Simulation summary

1. Sc3Pd12In (P4/mmm): DFT (PBEsol) density of states within about 0.4 eV of the Fermi level 0.701 states/eV per atom, shear modulus (Hill average) 63.48 GPa, Young's modulus (Hill average) 169.3 GPa, elastic constant C11 218.2 GPa, elastic constant C12 144.2 GPa, elastic constant C13 145.8 GPa
2. ordered ZrTa₂MoSi₁.₅Ge₀.₅ (C2, No. 5): PET-OMAD-S (machine-learned potential) volume 16.3 Å³/atom
3. O8 Pd3 Sb1 (R3̄m, No. 166): DFT (PBEsol) density of states within about 0.4 eV of the Fermi level 0.513 states/eV per atom
4. Ba2 Ca3 Sr2(001) slab (P1̄, No. 2), film thickness 17.4 Å: r2SCAN meta-GGA mean distance to the nearest neighbour 3.946 Å, distance between the film's outermost nuclei 16.70 Å, shortest distance between two atoms 3.878 Å
5. YCo4Sn6 (I-42m): HSE06 hybrid DFT density of states within about 0.4 eV of the Fermi level 0.424 states/eV per atom
6. Fe1 Pt4(100) slab (I4/m, No. 87), film thickness 12.2 Å: HSE12s net magnetic moment 1.09 μB/atom
7. Ca3 Ga3 Ni2 (P1̄, No. 2), neutral gallium antisite on the nickel site, supercell size: 32 atoms, reference: pure elements: r2SCAN+rVV10 formation energy 0.02 eV
8. Ag1 I1 Mg2 O6 (R3, No. 146), neutral silver monovacancy, simulation box of 40 atoms: DFT (PBEsol) net spin moment of the cell 1 μB, largest spin moment on one atom 0.152 μB
9. Ag1 Bi1 Cu2 F8 (I4̄, No. 82), neutral copper monovacancy (site 1 of 2), simulation box of 24 atoms: r2SCAN+D3(BJ) net spin moment of the cell 5 μB, largest spin moment on one atom 0.777 μB
10. ordered Sn₀.₅Ge₀.₅ (P6₃mc, No. 186): DFT (PBEsol) volume 28.5 Å³/atom
11. Cl1 F2 Ge1 Rb1 (P2₁/m, No. 11): r2SCAN meta-GGA volume 24.0 Å³/atom
12. Ga1 Ir1 Sc1 (P6̄2m, No. 189): r2SCAN+SOC volume 17.0 Å³/atom
13. ordered PbGe₄Se₁.₅S₀.₅Te₃ (Cm, No. 8): r2SCAN meta-GGA hole mass (harmonic mean over directions) 0.301 m_e, energy of mixing from PbGe4S2Te3 and PbGe4Se2Te3 in the Cm structure 0.754 meV/atom
14. Al1 Co2 Si2 (P3̄m1, No. 164), platinum-for-cobalt substitution, substituted fraction x = 1/12: rev-vdW-DF2 density of states within about 0.4 eV of the Fermi level 0.290 states/eV per atom
15. Cl6 Mo1 Na2 (P3̄1m, No. 162): DFT-LDA (remark: doubtful: it includes the strain energy of another functional's geometry) formation energy -1.64 eV/atom; vs measured: Cl6 Mo1 Na2 (phase not stated): formation enthalpy -1376 kJ/mol (single crystal, 298 K)
16. Ag1 Al2 Li1 Se4 (I4̄, No. 82), neutral silver antisite on the aluminum site (site 1 of 2), simulation box of 32 atoms: DD-PBE0 theoretical widest gap near the Fermi level 2.231 eV, theoretical gap between filled and empty levels 0.000 eV, net spin moment of the cell 2 μB, largest spin moment on one atom 0.236 μB
17. ordered Sn₀.₂₅Ge₀.₇₅O₂ (P2/m, No. 10), neutral oxygen monovacancy (site 4 of 4), supercell size: 48 atoms, reference: pure elements: r2SCAN+D3(BJ) formation energy 5.28 eV
18. Ba1 Nb2 O6 (Pbam, No. 55), iridium-for-niobium substitution, substituted fraction x = 1/8: PET-OMat-S (machine-learned potential) substitution energy 7.69 eV
19. Pt1 Ru6 (C2/m, No. 12), neutral hydrogen interstitial, ruthenium-rich, 35 atoms/cell: r2SCAN+SOC (remark: doubtful: it includes the strain energy of another functional's geometry) formation energy 0.20 eV
20. Ir5 Rh4(001) slab (Immm, No. 71), film thickness 5.7 Å: r2SCAN+D3(BJ)-ATM+SOC work function 5.28 eV
21. Mo2 N1(100) slab (Pmmn, No. 59), film thickness 5.7 Å: DFT (PBEsol) density of states within about 0.2 eV of the Fermi level 0.585 states/eV per atom
22. Ag1 In4 Rh5(101) slab (P4/mmm, No. 123), film thickness 9.4 Å: r2SCAN+D3(BJ)-ATM density of states within about 0.2 eV of the Fermi level 0.555 states/eV per atom
23. FeSi, (110) film, about 14 Å thick, with Mn for the outermost Fe: DFT (PBEsol) work function 4.85 eV
24. ordered CaIrGe₀.₅Si₀.₅ (P4mm, No. 99), neutral iridium monovacancy, supercell size: 24 atoms, reference: pure elements: HSE06 hybrid DFT (remark: doubtful: it includes the strain energy of another functional's geometry) formation energy 2.20 eV
25. Eu1 Ga1 (C2/m, No. 12): HISS density of states within about 0.2 eV of the Fermi level 0.448 states/eV per atom, spin polarisation near the Fermi level 5.05 %, largest spin moment on one atom 6.980 μB
26. Al1 F6 Fr2 Tl1(110) slab (Fm3̄m, No. 225), film thickness 12.9 Å: r2SCAN+D3(BJ) electron affinity 1.71 eV
27. ordered SnS₀.₅Se₁.₅ (Cm, No. 8), two-dimensional (2D) nanosheet, 2-layer-thick film: HISS (remark: doubtful) electron affinity 5.07 eV
28. Lu2 O4 Zn1 (C2/m, No. 12), neutral oxygen monovacancy (site 2 of 4), supercell size: 28 atoms, reference: pure elements: DFT (PBEsol) formation energy 4.93 eV
29. Nb5Te4 (I4/m), P substituting for Te, 1 in 12: r2SCAN+SOC (remark: doubtful: it includes the strain energy of another functional's geometry) substitution energy -0.98 eV
30. Br3 Fr1 Sn1 (Pm3̄m, No. 221): HSE06 hybrid DFT formation energy -1.32 eV/atom
31. PtPdTe2Se2 (Pc), (010) surface, 6.5 Å film: rVV10 ionization energy 5.10 eV
32. KAuBr3, (100) film, about 11 Å thick (on the ordered crystal's own axes): HSE06 hybrid DFT theoretical band gap 0.79 eV